Calculated properties

MACE-MPA-0 (machine-learned potential) predicts that Pt2CuAl4 in R-3m has an incompressibility of 137 GPa.

G0W0+BSE predicts that cubic KYHfTiO6 in F-43m, No. 216 has a refractive index at λ = 589 nm from the Bethe–Salpeter equation of 2.244.

When unstrained NbSe2 (1T, P-3m1) is measured, a = 3.53, c = 6.29 Å. When unstrained NbSe2 (hexagonal, P63/mmc) is measured, the density is 6.3 g/cm³ (298 K). r2SCAN+D3(BJ) gives 1T-NbSe2 (-1.2% uniaxial strain along [1-100]) a cell parameter a of 3.453 Å, a unit cell dimension c of 6.257 Å, a calculated density of 6.400 g/cc, a mean nearest-neighbor separation of 2.592 Å, a minimum distance from Nb to its nearest neighbors of 2.592 Å and a longest Nb bond length in the first coordination shell of 2.598 Å.

PBEsol predicts that orthorhombic Ti3Pt3Ge2Si in Imm2, No. 44 has a harmonic average of the effective mass of holes over crystal directions of 0.684 m0.

rVV10 predicts that trigonal TiSnTaSe6 in P3m1, No. 156 has a D(E) averaged from about 0.2 eV below to about 0.2 eV above E_F of 0.380 states/eV per atom.

PBEsol predicts that monoclinic Ag4Au5Zn in P2/m, No. 10 has a D(E) averaged from about 0.2 eV below to about 0.2 eV above E_F of 0.282 states/eV per atom.

PBEsol+DMFT gives MoIr3Si5 in P3m1 a largest local d moment surviving at long times in the paramagnet of 0.000 Bohr magnetons, a highest instantaneous on-site magnetic moment of the d electrons of 1.742 Bohr magnetons and a quasiparticle mass renormalization of 1.018.

HSE06 gives tetragonal Cu2CdSiSe4 in I-42m, No. 121 a computed bandgap energy of 1.53 eV.

HSE06 predicts that NbTe3 in Cmcm has a D(E) averaged from about 0.2 eV below to about 0.2 eV above E_F of 0.337 states/eV per atom.

MACE-MPA-0 (machine-learned potential) predicts that cubic FeZn6 in Fm-3m, No. 225 (+1% biaxial strain in the (111) plane) has a cell volume per atom of 15.1 Å³ per atom.

SOGGA gives tetragonal FePd2Ni5 in I4/mmm, No. 139 a D(E) averaged from about 0.2 eV below to about 0.2 eV above E_F of 0.934 states/eV per atom, a spin polarization P close to the Fermi level of -57.30 %, a max. atomic spin moment m_s of 2.833 Bohr magnetons, a magnetocrystalline anisotropy per atom (positive favours an easy axis over an easy plane) of -0.041 meV atom⁻¹, a K_u of -0.570 MJ/m³ and a μ_orb of the most magnetic element of 0.050 Bohr magnetons.

PBEsol gives hexagonal Mn5Si3 in P63/mcm, No. 193 (+1% biaxial strain in the (0001) plane) (remark: doubtful: the average over energy may be far from the value at the Fermi level itself, and can even change the other way) a D(E) averaged from about 0.4 eV below to about 0.4 eV above E_F of 1.190 states/eV per atom.

PBEsol gives monoclinic Li2USe3 in C2/m, No. 12 a cell volume per atom of 21.5 Å³ per atom.

PBEsol gives trigonal Zr3NbIn2C2 in P3m1, No. 156 (remark: without LO-TO splitting) an ω_max(Γ) of 599 cm^-1.

PET-OMat-S (machine-learned potential) gives orthorhombic Co6Ag2FeNi in Amm2, No. 38 a cell volume per atom of 12.6 Å³ per atom.

optB86b-vdW gives tetragonal Hf2MnAu9 in P4/mmm, No. 123 (on the lattice of Nb2MnAu9) a D(E) averaged from about 0.4 eV below to about 0.4 eV above E_F of 0.856 states/eV per atom, a spin polarization P close to the Fermi level of -19.87 % and a max. atomic spin moment m_s of 4.019 Bohr magnetons.

r²SCAN predicts that rhombohedral KTmO2 in R-3m, No. 166 has a D(E) averaged from about 0.2 eV below to about 0.2 eV above E_F of 1.379 states/eV per atom, an average v_F of 0.136 10⁵ m/s, a spin polarization P close to the Fermi level of -100 % and a max. atomic spin moment m_s of 1.876 Bohr magnetons.

SG4 gives orthorhombic GeSn3TeSe3 in Immm, No. 71 (remark: doubtful: it includes the strain energy of another functional's geometry) a configurational energy (Amm2 ordering taken as zero) of -1.633 meV atom⁻¹.

SOGGA predicts that triclinic PbSnGePAs in P1, No. 1 (on the lattice of CdSnGePAs) has a D(E) averaged from about 0.2 eV below to about 0.2 eV above E_F of 0.396 states/eV per atom.

HSE06 predicts that monoclinic CmS2 in P21/m, No. 11 (-1.6% uniaxial strain along [001]) has a magnetization M of 0.00 μ_B/atom.

GFN1-xTB (tight binding) gives Ti6C3N2 in C2/m (remark: without LO-TO splitting) an ω_max(Γ) of 551 cm^-1.

PET-MAD-S 1.6 (machine-learned potential) predicts that Mo3Sb in Pm-3n (+2% biaxial strain in the (001) plane) has a cell volume per atom of 17.0 Å³ per atom.

PET-MAD-S 1.6 (machine-learned potential) gives Ag2ZnIn2S5 in Cm a minimum optical phonon frequency ω_min at the Γ point (imaginary modes negative) of 25.96 cm^-1.

PBEsol gives orthorhombic TaMoIrRh in Pmmm, No. 47 a cell volume per atom of 14.9 Å³ per atom.